First-principles data

1. CsYP2Se4S3 in C2: r2SCAN+rVV10 mean atomic volume 28.7 Å³ per atom
2. CuMgBaGe2 in #119: r2SCAN meta-GGA mean atomic volume 22.2 Å³ per atom
3. C12H12N2 in #2: r2SCAN+rVV10 average Bader volume of C 10.6 Å³, average Bader volume of H 6.3 Å³, average Bader volume of N 14.1 Å³
4. Y3Ba2Te6 in #12: r2SCAN+rVV10 free-carrier plasma frequency 2.33 eV, RMS Fermi velocity 5.00 ×10⁵ m/s, ρ0 × λ 46.5 ×10⁻¹⁶ Ω m², plasma frequency along the direction where it is lowest 2.07 eV, largest intraband plasma frequency 2.47 eV, resistivity × MFP along the best axis 41.4 ×10⁻¹⁶ Ω m²
5. InSrSe2 in #1: r2SCAN + SOC energy separation of the spin-split valence bands 10 meV, valence-band linear Rashba/Dresselhaus spin-splitting coefficient 0.15 eV Å, spin-splitting energy ΔE (CB) 0.00 meV, coefficient α of the linear-in-k spin splitting in the conduction band 0.15 eV Å
6. C26H34N2O4 in #2: r2SCAN+rVV10 shifted to the HSE06 gap zero-frequency electronic refractive index 1.84, optical permittivity ε_opt 3.39, real refractive index (589 nm) 1.98, Δn (long-wavelength limit) 0.493, birefringence Δn at 589 nm 0.679, constringence 5.5
7. Ho2CuB4O10 in P21/c: r2SCAN meta-GGA stiffness coefficient c44 128 GPa, stiffness coefficient c55 117 GPa, stiffness coefficient c66 103 GPa, stiffness coefficient c15 -10.8 GPa, stiffness coefficient c25 -3.0 GPa, stiffness coefficient c35 1.1 GPa
8. YSeF in #129: r2SCAN shifted to the HSE06 gap real part of the refractive index at 589 nm with the electric field perpendicular to c 2.79, real part of the refractive index for E ∥ c at 589 nm 2.44
9. Tl3Tm2BiSe6 in C2/m: r2SCAN+rVV10 density-of-states mass of conduction electrons 0.46 m_0, effective density of states in the conduction band at 300 K 7.8e+18 cm⁻³, ΔE to next CB 0.84 eV, effective mass (holes) 0.34 m_0, hole density-of-states effective mass 0.37 m_0, effective valence band density of states (300 K) 5.6e+18 cm⁻³
10. IrSe2 in #12: r2SCAN meta-GGA ΔHf -0.39 eV atom⁻¹
11. GaPt6Co in #123: r2SCAN meta-GGA cobalt 3d density of states at the Fermi energy per eV per cobalt atom 0.48, platinum 5d density of states at the Fermi energy per eV per platinum atom 0.84, gallium 4s density of states at the Fermi energy per eV per gallium atom 0.066, gallium 4p density of states at the Fermi energy per eV per gallium atom 0.10
12. Zr7Sc in #225: r2SCAN meta-GGA Sc–Zr nearest-neighbor distance 3.21 Å, Zr–Zr nearest-neighbor distance 3.21 Å
13. ScPt5Sb in P4/mmm: r2SCAN meta-GGA worst-axis resistivity scaling figure of merit ρ0 × λ 59.2 ×10⁻¹⁶ Ω m²
14. TaZr2Te6 in #12: r2SCAN+rVV10 Ta–Te nearest-neighbor distance 2.81 Å, Zr–Te nearest-neighbor distance 2.89 Å
15. FeCuBr2Cl2 in #1: r2SCAN+U+rVV10 Cl 3p electron count per atom (filled states) 5.5, normalized first moment of the occupied Cl 3p projected density of states about the VBM -3.52 eV
16. RbNaMnBr4 in P21/m: r2SCAN+U+rVV10 mean atomic volume 32.2 Å³ per atom
17. MnBiSe3 in #11: r2SCAN+rVV10 worst-axis resistivity scaling figure of merit ρ0 × λ 61.2 ×10⁻¹⁶ Ω m², degree of transport spin polarisation 100 %
18. K4NiP2S8 in P-1: r2SCAN+rVV10 average QTAIM charge of K 0.84 e, average QTAIM charge of Ni 0.55 e, average QTAIM charge of P 1.61 e, average QTAIM charge of S -0.89 e
19. KNa2BiBr6 in R3: r2SCAN+rVV10 Bi NQCC (absolute value) 19.4 MHz, max. NQR freq. (Bi) 3.23 MHz
20. NiLuGe2 in #63: r2SCAN meta-GGA modulus of rigidity (G) 35.4 GPa, Young's modulus (Y) 96.1 GPa, transverse contraction ratio 0.36, density 9.30 g/cc, bulk modulus −V(∂P/∂V) 112 GPa, A^U 1.4
21. ordered YGe0.5Si0.5 in #11: r2SCAN meta-GGA ε1 at 633 nm 6.5, Im(ε) at 633 nm 13
22. Mn2GeO4 in #74: r2SCAN+U shifted to the HSE06 gap computed blueshift of the absorption onset from the bandgap 1.35 eV, photon energy at which the direct absorption coefficient reaches 10 μm⁻¹ 4.33 eV, coefficient of direct absorption for 589 nm light 0.00 per μm, ideal solar cell efficiency η (thickness L = 0.5 μm, direct absorption) 2.5 %
23. InCu10Sr in #47: r2SCAN meta-GGA worst-axis resistivity scaling figure of merit ρ0 × λ 14.7 ×10⁻¹⁶ Ω m²
24. In2AuS in #166: r2SCAN meta-GGA absorption cross section per unit volume of a small sphere in water from 400 to 700 nm 18 μm²/μm³, absorption cross section per unit volume of a small sphere in water from 700 to 1350 nm 4.8 μm²/μm³
25. In3MnHf4 in #123: r2SCAN meta-GGA imaginary dielectric function ε2 (interband only) at 3 eV 16, imaginary dielectric function ε2 (interband only) at 5 eV 11
26. Ca3MgSn12 in P4/mmm: r2SCAN meta-GGA ΔHf -0.24 eV atom⁻¹
27. C11H9F3N4O7S in #2: r2SCAN+rVV10 EFG tensor eigenvalue Vzz for S 3.34 ×10²¹ V/m², electric field gradient asymmetry η at the sulfur nucleus 0.16, S NQCC (absolute value) 5.61 MHz, max. NQR freq. (S) 2.82 MHz
28. CuNi2P2O8 in #2: r2SCAN+U electron band mass 12.00 m_0
29. Sn3Ni2 in #167: r2SCAN meta-GGA (remark: elastically unstable) stiffness coefficient c11 91.0 GPa, stiffness coefficient c12 107 GPa, stiffness coefficient c13 80.7 GPa, stiffness coefficient c33 122 GPa, stiffness coefficient c44 42.6 GPa, stiffness coefficient c14 15.1 GPa
30. CaIrIn2 in Pnma: r2SCAN meta-GGA average QTAIM charge of Ca 1.39 e, average QTAIM charge of Ir -1.62 e, average QTAIM charge of In 0.12 e
31. ordered PdIn0.5Al0.5 in #4: r2SCAN meta-GGA absorption cross section per unit volume of a small sphere in water from 400 to 700 nm 17 μm²/μm³, absorption cross section per unit volume of a small sphere in water from 700 to 1350 nm 5.5 μm²/μm³
32. SnPtPd in #194: r2SCAN meta-GGA imaginary dielectric function ε2 (interband only) at 0.5 eV 11, imaginary dielectric function ε2 (interband only) at 0.75 eV 5.3, imaginary dielectric function ε2 (interband only) at 1 eV 9.1, imaginary dielectric function ε2 (interband only) at 1.25 eV 14, imaginary dielectric function ε2 (interband only) at 1.5 eV 20, imaginary dielectric function ε2 (interband only) at 2 eV 12